Calculations on monoclinic Ca2AgTaO6 in P21/m with r²SCAN yield an elastic constant (C11) of 197 GPa, an elastic constant (C12) of 63.6 GPa, an elastic constant (C13) of 105 GPa, an elastic constant (C22) of 280 GPa, an elastic constant (C23) of 75.9 GPa and an elastic constant (C33) of 181 GPa.
With r²SCAN, we obtain for Pr5As2O10Cl in C2/m a mean Bader charge (Pr) of 2.23 e, a mean Bader charge (As) of 1.71 e, a mean Bader charge (O) of -1.38 e and a mean Bader charge (Cl) of -0.82 e.
With r²SCAN, we obtain for trigonal La2IrPt in P-3m1 a shear modulus of 27.6 GPa, a Young's modulus of 75.5 GPa, a Poisson ratio of 0.37, a density of 10.7 g/cm³, a hydrostatic bulk modulus of 93.6 GPa and a universal anisotropy index of 0.38.
With r²SCAN, we obtain for LaRu2SiAs in I4mm a unscreened plasma energy of free electrons of 3.98 eV, a least unscreened plasma energy over polarisations of 3.21 eV, a lowest plasmon of 15.64 eV, a sunlight absorbed by an opaque piece of 52 %, a daylight through a 10 nm film of 28 % and a width of hyperbolic range of 0.00 eV.
Calculations on orthorhombic Rb2BaCdSb2 in Pmc21 with r2SCAN+rVV10 yield a distance to the next valence band of 0.00 eV.
With r²SCAN, we obtain for orthorhombic Y2Pt8B in Amm2 a nearest neighbours (Pt–B) of 2.03 Å, a nearest neighbours (Pt–Pt) of 2.65 Å and a nearest neighbours (Y–Pt) of 2.95 Å.
With r2SCAN+rVV10, we obtain for monoclinic ICl5 in Pm a wavelength (dip in reflectance) of 410 nm and a reflectance (dip in reflectance) of 15 %.
Calculations on monoclinic MgZn2Br6 in C2/c with r2SCAN+rVV10 yield a mean electron mass of 0.33 electron masses.
With HSE06, we obtain for CrI2Cl in C2/m a computed band gap of 1.8 eV.
Calculations on orthorhombic Na5BiTe4 in Immm with r2SCAN+rVV10 yield a nearest neighbours (Na–Te) of 2.99 Å and a nearest neighbours (Bi–Te) of 3.20 Å.
Calculations on monoclinic K2PbNpS4 in P2/m with r2SCAN+rVV10 yield a computed least direct gap of 1.07 eV and a computed band gap with spin-orbit coupling of 0.94 eV.
With r2SCAN+U+rVV10, we obtain for monoclinic BaAgCuCl5 in C2/c a states at the Fermi level per eV per atom of its element (Ag 4d) of 0.38, a states at the Fermi level per eV per atom of its element (Ba 5d) of 0.015, a states at the Fermi level per eV per atom of its element (Cu 3d) of 0.67 and a states at the Fermi level per eV per atom of its element (Cl 3p) of 0.18.
Calculations on monoclinic Pd8Pt2Cu in C2/m with r²SCAN yield a nearest neighbours (Pd–Cu) of 2.70 Å, a nearest neighbours (Pd–Pd) of 2.70 Å and a nearest neighbours (Pt–Pt) of 2.75 Å.
Calculations on tetragonal LaRh3P in I4mm with r²SCAN yield a mean Bader basin volume (La) of 19.3 Å³, a mean Bader basin volume (Rh) of 17.8 Å³ and a mean Bader basin volume (P) of 13.7 Å³.
Calculations on C11H11NO5Zn in P-1 with r2SCAN+rVV10 yield a bulk over shear modulus of 2.17, a longitudinal sound speed of 3.97 km/s, a transverse sound speed of 2.12 km/s, a mean sound speed of 2.37 km/s, a Debye temperature of 329 K and a minimum lattice thermal conductivity of 0.99 W/(m K).
Calculations on rhombohedral Ca2In17 in R-3m with r²SCAN yield an absorption of a small sphere in water (400 to 700 nm) of 8.4 μm²/μm³ and an absorption of a small sphere in water (700 to 1350 nm) of 1.7 μm²/μm³.